We ran r2SCAN on NbFrF6 [P42/mcm] and found that its computed bandgap energy is 6.2 eV. We ran r2SCAN+SOC on RbLaN4H8 [C2/c] and found that its Eg (r2SCAN+SOC) is 2.96 eV. We ran r2SCAN+U on CuTlF5 [C2/c] and found that its Cu spin moment magnitude (with SOC) is 0.81 μB. We ran r2SCAN+rVV10 on Ba3Sc2O5Br2 [I4/mmm] and found that its energy separation ΔE to the next valence band is 0.00 eV.